Simulation summary

compound  symmetry  case  theory  remark  result
Sn₂TiO₄  P4₂/mbc, No. 135  -3% uniaxial strain parallel to [110]  PET-OMAD-S (machine-learned potential)  -  volume 15 Å³/atom
CrMoP₈  C2, No. 5  -  PET-OMat-S (machine-learned potential)  -  lowest optical phonon at the zone centre (negative if imaginary) 139.2 cm⁻¹
NbS₂ (niobium disulfide)  P6̄m2, No. 187  at 2 GPa  r2SCAN+D3(BJ)  -  density of states within about 0.2 eV of the Fermi level 0.847 states/eV per atom; mean Fermi velocity 2.518 10⁵ m/s
HfN  P63/mmc  -0.75% uniaxial strain along [0001]  LDA  doubtful  mean Fermi velocity 4.984 10⁵ m/s
Sn₆Pb₂O  P3̄m1, No. 164  -  r²SCAN  -  density of states within about 0.2 eV of the Fermi level 0.556 states/eV per atom
TiNb₃S₆Se₂  R3̄m, No. 166  -  GGA-PBEsol  -  reflectance at 589 nm 29.98 %; refractive index at 589 nm 2.204; extinction coefficient at 589 nm 1.525; refractive index at 193 nm 1.862; extinction coefficient at 193 nm 1.917
TaCoGa₂  Cmcm, No. 63  -  PET-OMat-S (machine-learned potential)  without LO-TO splitting  highest zone-center phonon 283 cm-1
CsMg₃CdBi₃  Pmm2, No. 25  -  r²SCAN  -  volume 34 Å³/atom